Re2 S1 Se1 Te2, Po-for-S substitution in a sheet, 1 of 6 replaced by r²SCAN+SOC (remark: doubtful: it includes the strain energy of another functional's geometry) => energy of substitution 1.65 eV
Ti2CAs in R-3m, Mn substituting for Ti, 1 in 14 by r²SCAN+rVV10 => energy of substitution 2.40 eV
O5 Sr3 Ti1 in I4/mcm, #140, Na-for-Sr substitution (10-fold site), 1 of 12 replaced by DFT-PBEsol => energy of substitution 3.86 eV
TiSnPt2Se8 in P-1, Cl substituting for Se (site 4 of 4), 1 in 16 by rVV10 => energy of substitution -1.27 eV
ordered WS0.5Se1.5 in Pmm2, #25, P-for-Se substitution (site 1 of 3), 1 of 12 replaced by r²SCAN+D3(BJ) => energy of substitution 1.32 eV
Al4 O7 Sn1 in Pmn21, #31, S-for-O substitution (site 4 of 4), 1 of 28 replaced by hybrid DFT (HSE06) => energy of substitution 3.99 eV
β-InSe in P63/mmc, Cd substituting for Se, 1 in 16 by HSE06+D3(BJ) (remark: doubtful: it includes the strain energy of another functional's geometry) => energy of substitution 3.12 eV
sillimanite (Al2SiO5) in Pnma, #62, Mn-for-Al substitution (6-fold site), 1 of 8 replaced by hybrid DFT (HSE06) => energy of substitution 3.34 eV
F6 K3 Zn1 in I4/m, #87, Sr-for-K substitution (8-fold site), 1 of 9 replaced by DFT-PBEsol => energy of substitution -5.43 eV
CsCl-type TiRu, As-for-Ti substitution, 1 of 16 replaced by PET-MAD-S 1.6 (machine-learned potential) => energy of substitution 0.96 eV
As1 Ca4 N1 Te1 in Cmcm, #63, P-for-As substitution, 1 of 4 replaced by BEEF-vdW (remark: doubtful: it includes the strain energy of another functional's geometry) => energy of substitution 0.21 eV
Ca2Zn7In in C222, Cu substituting for Zn (site 3 of 5), 1 in 21 by r²SCAN+D3(BJ) => energy of substitution 0.37 eV
Ag2 Au1 Ca4 in R-3m, #166, Cd-for-Ag substitution, 1 of 8 replaced by DFT-PBEsol => energy of substitution 0.04 eV
Au1 Mg1 Zn2 in I4/mmm, #139, Cd-for-Zn substitution, 1 of 16 replaced by hybrid DFT (HSE06) => energy of substitution 0.22 eV
Al8 Ca1 Mg3 in P3m1, #156, Sn-for-Al substitution (site 4 of 4), 1 of 24 replaced by r²SCAN+SOC (remark: doubtful: it includes the strain energy of another functional's geometry) => energy of substitution 0.39 eV
C1 Hf1 N1 Zr1 in P3m1, #156, Cl-for-N substitution (site 1 of 3), 1 of 9 replaced by rMS-RPBEl (remark: doubtful: it includes the strain energy of another functional's geometry) => energy of substitution 3.79 eV
Co5Ni3Si4 in Pm, Sb substituting for Si (site 4 of 4), 1 in 8 by r²SCAN+rVV10 (remark: doubtful: it includes the strain energy of another functional's geometry) => energy of substitution 2.28 eV
mitrofanovite Pt3Te4, N-for-Te substitution (site 2 of 2), 1 of 16 replaced by r²SCAN-L => energy of substitution 3.29 eV
Co1 Ge2 Ni3 Si2 in Amm2, #38, Al-for-Co substitution, 1 of 4 replaced by DFT (r2SCAN) => energy of substitution 1.52 eV
Y2PdCu3Ga4 in C222, Zn substituting for Ga (site 3 of 3), 1 in 12 by DFT-PBEsol => energy of substitution 0.67 eV
hexagonal Ti5Si3, Cd-for-Ti substitution (15-fold site), 1 of 20 replaced by DFT-PBEsol => energy of substitution 1.84 eV
In3GaAl2As6 in Pm, Zn substituting for Al (site 2 of 2), 1 in 4 by hybrid DFT (HSE06) (remark: doubtful: it includes the strain energy of another functional's geometry) => energy of substitution 1.38 eV
YZrAs in P4/nmm, P substituting for As, 1 in 8 by hybrid DFT (HSE06) => energy of substitution -0.06 eV
Au1 Hf3 Sb2 Zr3 in P31m, #157, As-for-Sb substitution, 1 of 6 replaced by hybrid DFT (HSE06) => energy of substitution -0.50 eV
chalcopyrite AgAlS2, Sc-for-Ag substitution, 1 of 8 replaced by DFT (r2SCAN) => energy of substitution -0.09 eV
Ti4N2AsSb in P-6m2, O substituting for N, 1 in 8 by DFT-PBEsol => energy of substitution -1.06 eV
Bi2 Pt3 Se2 in I213, #199, Br-for-Se substitution, 1 of 8 replaced by TM (remark: doubtful: it includes the strain energy of another functional's geometry) => energy of substitution 0.65 eV
Pd2B in Pnnm, Zn substituting for Pd, 1 in 16 by SevenNet-l3i5 (machine-learned potential) => energy of substitution 0.59 eV
TiPtS4 in P-3m1, Rh substituting for Pt, 1 in 6 by optB88-vdW (remark: doubtful: it includes the strain energy of another functional's geometry) => energy of substitution 0.05 eV
Sn3PtS5Se3 in Pm, N substituting for S (site 1 of 5), 1 in 10 by DFT (LDA) (remark: doubtful: it includes the strain energy of another functional's geometry) => energy of substitution 2.57 eV
Pd4Ni2Ge2Si in Amm2, Au substituting for Pd (site 1 of 3), 1 in 16 by hybrid DFT (HSE06) => energy of substitution 1.19 eV
In2GaAs3 in R3, Sn substituting for In (site 2 of 2), 1 in 8 by r²SCAN+D3(BJ)-ATM+SOC (remark: doubtful: it includes the strain energy of another functional's geometry) => energy of substitution 1.21 eV